First-principles data

Calculations on an O atom (bonded to 1 In and 2 Ga; 2.88 Å from the defect) at an O vacancy holding one H (charge -1; as H on metal; the missing O was bonded to 2 In and 1 Ga; nearest metals Ga at 1.8 Å, In at 2.2 Å, In at 2.5 Å, Ga at 3.2 Å and In at 3.5 Å) in low-density amorphous InGaZnO4 (5.24 g/cm³) with r2SCAN meta-GGA (remark: not checked against measurements; a learned potential made the glass; metals trap two of the electrons, and in HSE06 such forms are almost never as stable as charge +1; includes a lasting rearrangement of the glass; without the cell's charged background, about 0.2 eV higher per unit of positive charge; with the core hole its sign may differ) yield an initial-state O 1s binding-energy shift (relative to its element's mean in the defect-free film) of 0.26 eV and an initial-state O 1s binding-energy shift (relative to the same atom without the defect) of 0.16 eV.